Calculated properties

intermetallic MnCuAl2 (space group P4/mmm) by r2SCAN → unscreened plasma energy of free electrons 4.63 eV, least unscreened plasma energy over polarisations 4.44 eV, lowest plasmon 17.63 eV, sunlight absorbed by an opaque piece 38 %, daylight through a 10 nm film 17 %, width of hyperbolic range 0.00 eV